Q: What does B2GP-PLYP-D3(BJ)//ωB97X-D3(BJ) give for the gas-phase ion-pair formation e⁻ + SO2Br → SO2⁺ + Br⁻ + e⁻ (remark: not checked against measurements)?
A: The thermochemical onset at 0 K is 8.98 eV.

Task: estimate the LDA result for zincblende GaN with 41.7% Gd cation substitution (zero pressure, one Ga28Gd20N48 SQS) (remark: not checked against measurements).
Answer: total energy relative to the wurtzite structure 67.3 meV per formula unit